First-principles data

scandium gallium aluminum nitride Sc₃Ga₂Al₃N₈ (#6) | DFT-LDA (remark: doubtful) | hole effective mass (harmonic mean over directions) 4.260 m_0
Cs3HF2 (Immm) | r2SCAN meta-GGA (remark: doubtful) | hole effective mass (harmonic mean over directions) 1.832 m_0
barium strontium oxide BaSrO₂ (#123) | DFT (PBE) | hole effective mass (harmonic mean over directions) 0.937 m_0 | highest zone-center phonon frequency of the computed cell 277.9 1/cm
tungsten molybdenum sulfide W₃MoS₈ (#8) | PBE+D3(BJ) | hole effective mass (harmonic mean over directions) 0.645 m_0
Sc3InGa4N8 (P1) | DFT (PBE) (remark: doubtful) | hole effective mass (harmonic mean over directions) 1.834 m_0
indium selenide InSe, sheet | r2SCAN+D4 | hole effective mass (harmonic mean over directions) 4.197 m_0
SnSiO₄ (#20) | r2SCAN meta-GGA (remark: doubtful) | hole effective mass (harmonic mean over directions) 3.932 m_0
Hf3ZrSe5S3, sheet | GLLB-SC | hole effective mass (harmonic mean over directions) 0.235 m_0
orthorhombic PbO, sheet, 2 layers | rVV10 (remark: doubtful) | hole effective mass (harmonic mean over directions) 1.621 m_0
rocksalt CaSe (#225) | DFT-LDA | hole effective mass (harmonic mean over directions) 0.354 m_0 | Hill-averaged shear modulus G_H 36.95 GPa | Young's modulus (Voigt–Reuss–Hill average) 91.14 GPa | second-order elastic constant C11 134.9 GPa | second-order elastic constant C12 18.00 GPa | second-order elastic constant C44 26.94 GPa
NaLiAg8Cl10 (P-1) | RPBE (remark: doubtful) | hole effective mass (harmonic mean over directions) 1.387 m_0
WMoSSe₃ (#8), sheet, 2 layers | PBE+D3(BJ) | hole effective mass (harmonic mean over directions) 1.229 m_0
scandium aluminum indium nitride Sc₂AlInN₄ (#25) | DFT-LDA (remark: doubtful) | hole effective mass (harmonic mean over directions) 0.569 m_0
aluminum indium oxide Al₃InO₆ (#146) | r2SCAN meta-GGA | hole effective mass (harmonic mean over directions) 2.004 m_0
sodium lithium oxide Na₃LiO₂ (#224) | PBEsol+D3(BJ) (remark: doubtful) | hole effective mass (harmonic mean over directions) 4.233 m_0
BN (#187), sheet, 2 layers | r2SCAN+rVV10 | hole effective mass (harmonic mean over directions) 1.443 m_0